First-principles data

Formula & Symmetry & Case & Method & Remark & me* [mₑ] \\
\hline
InNaTe₂ & I4/mcm & at a pressure of 2 GPa & PBEsol+D3(BJ) & - & 0.21 \\
Pb2ZrTiO6 & I4/m & - & DFT (r2SCAN) & doubtful & 0.85 \\
SnTl₂Se₃ & P-1 & same cell size and shape as K₂SnSe₃ & DFT (LDA) & - & 0.43 \\
Hg₂CdTe₃ & C2 & ε_[100] = -0.75%, uniaxial & PBE+D4 & doubtful & 0.36 \\